DFT results

NaAgClBr (R3m)
functional: GGA-PBE
calculated bandgap energy: 2.21 eV

tetragonal TiBiAl$_{2}$O$_{6}$ (#123)
functional: DFT-LDA
ρ$_{calc}$: 6.968 g/cc
average distance from each atom to its closest neighbor: 1.954 Å
a: 3.652 Å
unit cell dimension c: 7.268 Å
Ti-site bond length averaged over the 12 nearest neighbours: 2.530 Å